DFT results

crystal  symmetry  system  functional  remark  result
a-SiO₂ (4.1 OH/nm²)  -  RuO4 adsorbed on a full inhibitor layer of butylphosphonic acid (bound by BuPO3H2 + OH* → PC4H10O3* + H2O; 3.4 per nm²), less one molecule per cell,, 1.45 nm² cell, gas at 10 Pa  transition-state theory on rev-vdW-DF2//r2SCAN+rVV10  not checked against measurements; one patch of a glass that a learned potential made; the slab has a lower form; with estimated vibrations  log10 of the fractional coverage of physisorbed or chemisorbed intact molecules in equilibrium with the gas at 250 °C, not counting reactions -7.9
a single Cu adatom on one layer of pseudomorphic Pt on Ru(0001)  -  -  PBEsol  not checked against measurements; the added element's arrangement is assumed  surface migration energy by the hopping mechanism, easiest direction 0.140 eV
amorphous InGaZnO₄ cooled from the melt at 3 K/ps  -  O atom (bonded to 1 In and 2 Ga; 3.29 Å from the defect) at an O vacancy (charge +2; the missing O was bonded to 1 In, 1 Ga and 2 Zn; nearest metals Zn at 1.8 Å, Zn at 1.8 Å, Ga at 2.7 Å, In at 3.0 Å and Zn at 3.0 Å)  LAK on r2SCAN geometries  such values missed their lab check; a learned potential made the glass; includes a lasting rearrangement of the glass  ¹⁷O quadrupolar coupling constant C_Q 3.35 MHz
Si(001)-(2×1):H surface (termination intact outside the sites involved)  -  band of the umbrella of SiH3 bonded to Ge (mixed with the umbrella of SiH3 bonded to Si; one mode per cell) at the reacting site after the step Si2H6(g) → SiH3* + SiH3* (at neighbouring atoms of two dimers in one row (bare Si and bare Ge)), 2.4 nm² cell  r2SCAN+rVV10  the product may have lower forms  contribution of the assigned motion to the band 70 %
amorphous HfO2 with 6.7 OH per nm²  -  reaction O-H* + SiMe2(nBu)(NMe2) → O-SiMe2(nBu)* + HNMe2 (SiMe2(nBu)(NMe2) = butyl(dimethylamino)dimethylsilane), 1.19 nm² cell, gas at 10 Pa  transition-state theory on rev-vdW-DF2//r2SCAN+rVV10  this method missed its lab check on sticking probabilities; crowded by its periodic images; one patch of a glass that a learned potential made  Arrhenius parameter Ea for the rate constant from the adsorbed state at 250 °C 0.95 eV; base-10 logarithm of the unimolecular rate constant from the adsorbed state in s⁻¹ at 250 °C 2.8
Mo(110)-(2×1) with 0.5 ML of O in threefold hollow sites  -  N atom (in C6H18N3Ti; bonded to 2 C and Ti; one of 2 alike) of the adsorbed product of the step Ti(NMe2)4 → Ti(NMe2)3* + NMe2*, coverage 0.89 per nm²  RPBE ΔSCF on r2SCAN+rVV10 geometries  not checked against measurements; the product may have lower forms  N 1s BE shift vs. N bonded to 2 C and Ti in Ti(NMe2)4(g) (adsorbate-free surface WF added) -0.05 eV
RhAl  Pm-3m  interstitial Cl, most stable site, Cl next to 2 Al and 4 Rh, Cl taken from Cl2 gas  RPBE on rescaled r2SCAN geometries  not checked against measurements; the small cell strains the interstitial, raising its energy  energy of solution ΔE_sol (ZPE not included) 6.82 eV; impurity solution energy after r2SCAN zero-point correction 6.88 eV
bare α-Al2O3(0001)  -  etch step *OH + *OH → *O + H2O(g) (H2O forming from OH and a neighbouring OH; once the site has reacted with 2 HBr), 1.37 nm² cell  rev-vdW-DF2//r2SCAN+rVV10  not checked against measurements; may include halogens' moves to other cations; other bonds change too; the initial surface may have a lower form  reaction energy (to the separated products, at the best site found) 2.49 eV